{"compound": "LaYNiCu", "space_group": "Amm2", "method": "r2SCAN-L", "remark": "doubtful", "average band velocity magnitude at EF [10⁵ m/s]": 3.021}
{"compound": "InGa₆P₇", "space_group": "#1", "system": "neutral missing gallium atom (V_Ga) (site 2 of 3), 28-atom simulation cell, with respect to the elemental phases", "method": "PET-OMat-S (machine-learned potential)", "E_f [eV]": 4.22}
{"compound": "Nb₃MnSe₆", "space_group": "#182", "system": "antimony incorporated on the niobium sublattice (Sb_Nb) (site 2 of 2), 1 in every 12 substituted", "method": "DFT-PBEsol", "cell parameter a [Å]": 6.033, "c [Å]": 12.62, "⟨d⟩ from the doped site to its 6 NNs [Å]": 2.788, "atomic volume change ΔΩ/Ω0 [%]": 1.703}
{"compound": "GaVO4", "space_group": "Cmcm", "system": "(110) surface, 13.8 Å film", "method": "DFT-PBEsol", "surface formation energy [J m⁻²]": 2.08}
{"compound": "Sr3CaZr4N8", "space_group": "C2/m", "method": "HSE03+SOC", "theoretical band gap Eg [eV]": 0.00}
{"compound": "Hf₂Au₈Zn", "space_group": "#71", "system": "(001)-oriented surface, 19.0 Å thick film", "method": "DFT (r2SCAN)", "theoretical band gap Eg [eV]": 0.00}
{"compound": "Ti3Co2Al3", "space_group": "P-62m", "system": "neutral Ti-on-Co antisite, 24-atom cell, from the pure elements", "method": "WC", "remark": "doubtful: it includes the strain energy of another functional's geometry", "E_f [eV]": 2.17}
{"compound": "HfNi6Si4", "space_group": "P-6m2", "system": "neutral Si vacancy (9-fold site), 33-atom cell, from the pure elements", "method": "DFT (r2SCAN)", "E_f [eV]": 2.86}
{"compound": "YRhH₆", "space_group": "#166", "system": "erbium incorporated on the yttrium sublattice (Er_Y), 1 in every 4 substituted", "method": "DFT-PBEsol", "remark": "doubtful", "total spin magnetic moment of the cell [Bohr magnetons]": 2.841, "largest local magnetic moment (spin contribution) [Bohr magnetons]": 2.698}
{"compound": "ZrSc₇Pt₄Zn₂", "space_group": "#8", "system": "middle dopant pair", "method": "r2SCAN+rVV10", "remark": "doubtful: it includes the strain energy of another functional's geometry", "pair interaction energy E_int (negative values indicate attraction) [eV]": -0.133}
{"compound": "ordered In₀.₅Ga₀.₅Se₀.₅Te₀.₅", "space_group": "#156", "system": "neutral missing selenium atom (V_Se) (site 2 of 3), 36-atom simulation cell", "method": "B1WC", "theoretical largest Eg near the Fermi energy [eV]": 1.009, "theoretical gap between the highest occupied and lowest unoccupied levels [eV]": 1.009}
{"compound": "Hf₆NiTe₂", "space_group": "#157", "system": "neutral tellurium self-interstitial (Teᵢ), 27-atom simulation cell, with respect to the elemental phases", "method": "SevenNet-l3i5 (machine-learned potential)", "remark": "doubtful", "E_f [eV]": 1.59}
{"compound": "Sc₃In₂Se₆", "space_group": "#12", "method": "HSEsol", "DOS within ~0.4 eV of EF [states/eV per atom]": 0.226}
{"compound": "Ti₅P₃", "space_group": "#193", "system": "neutral interstitial hydrogen (Hᵢ), P-rich environment, 32 atoms per supercell", "method": "TM", "remark": "doubtful: it includes the strain energy of another functional's geometry", "E_f [eV]": -0.53}
{"compound": "BaVAsO₆", "space_group": "#149", "system": "(112̄0)-oriented surface, 7.5 Å thick film", "method": "HISS", "theoretical band gap Eg [eV]": 4.00}
{"compound": "ordered PtS₀.₂SeTe₀.₈", "space_group": "#156", "system": "arsenic incorporated on the selenium sublattice (As_Se) (site 4 of 5), 1 in every 15 substituted", "method": "r2SCAN+D3(BJ)-ATM", "DOS within ~0.4 eV of EF [states/eV per atom]": 0.305}
{"compound": "PtPdAgGa", "space_group": "P4mm", "system": "Sn substituting for Ga, 1 in 8", "method": "DFT-PBEsol", "substitution energy E_sub [eV]": 0.97}
{"compound": "Bi₂Sb₄S₄Te₅", "space_group": "#8", "system": "2D sheet, 1-layer-thick film", "method": "HSE12+SOC", "theoretical lowest direct bandgap [eV]": 0.796}
{"compound": "InCrO₂", "space_group": "#166", "system": "thallium incorporated on the indium sublattice (Tl_In), 1 in every 7 substituted", "method": "rMS-RPBEl", "DOS within ~0.4 eV of EF [states/eV per atom]": 0.246, "spin polarization near the Fermi level [%]": 63.82, "total spin magnetic moment of the cell [Bohr magnetons]": 20.14, "largest local magnetic moment (spin contribution) [Bohr magnetons]": 2.849}
{"compound": "KBaTa₂O₆", "space_group": "#225", "system": "neutral interstitial nitrogen (Nᵢ), 30-atom simulation cell", "method": "DFT-PBEsol", "DOS within ~0.4 eV of EF [states/eV per atom]": 0.154}
{"compound": "ZnAs₂F₁₂", "space_group": "#2", "method": "PET-MAD-S 1.6+D3(BJ) (machine-learned potential)", "ΔEf [eV atom⁻¹]": -2.36}
{"compound": "Nb2VAu2", "space_group": "I4/mmm", "system": "neutral V-on-Au antisite, 25-atom cell", "method": "r2SCAN+SOC", "DOS within ~0.4 eV of EF [states/eV per atom]": 0.812}
{"compound": "AlVO₄", "space_group": "#13", "method": "PBEsol+DMFT", "largest lasting magnetic moment of any d shell in the paramagnetic regime [Bohr magnetons]": 0.000, "highest instantaneous on-site magnetic moment of the d electrons [Bohr magnetons]": 1.439}
{"compound": "MgZn₅STe₃Se₂", "space_group": "#6", "method": "WC", "theoretical band gap Eg [eV]": 0.90}
{"compound": "La3RhPt2In3", "space_group": "P31m", "system": "Al substituting for In, 1 in 9", "method": "DFT-PBEsol", "substitution energy E_sub [eV]": -0.20}
{"compound": "Ni₅AsTe₂", "space_group": "#139", "system": "2D sheet, 3-layer-thick film", "method": "optB88-vdW", "work function Φ [eV]": 4.26}
{"compound": "HfCoSi", "space_group": "#62", "system": "(010)-oriented surface, 7.6 Å thick film", "method": "vdW-DF2", "DOS within ~0.2 eV of EF [states/eV per atom]": 0.775}
{"compound": "YPdAs", "space_group": "#186", "system": "(112̄0)-oriented surface, 8.6 Å thick film", "method": "DFT-PBEsol", "theoretical band gap Eg [eV]": 0.23}
{"compound": "Ta₆FeAlGa", "space_group": "#174", "method": "MS-B86bl", "DOS within ~0.4 eV of EF [states/eV per atom]": 0.621}
{"compound": "φ-AgIn₂", "system": "tungsten incorporated on the indium sublattice (W_In), 1 in every 16 substituted", "method": "MS0", "remark": "doubtful: it includes the strain energy of another functional's geometry", "substitution energy E_sub [eV]": 3.55}
{"compound": "Hf₃ZrO", "space_group": "#1", "method": "DFT-PBEsol", "DOS within ~0.4 eV of EF [states/eV per atom]": 0.646}
{"compound": "Si₁₁C", "space_group": "#115", "system": "neutral missing carbon atom (V_C), 48-atom simulation cell", "method": "DFT (r2SCAN)", "DOS within ~0.4 eV of EF [states/eV per atom]": 0.068}